Calculated properties

freestanding ZrO<sub>2</sub> membrane with (101) faces and 8 cation layers, derived from the polar oIII polymorph (Pca2_1), bulk P ∥ c, clean slab by r2SCAN on r2SCAN+rVV10 geometries (remark: not checked against measurements) => energy of the crystal that it was cut from relative to the bulk monoclinic (P21/c) phase 50.0 meV per cation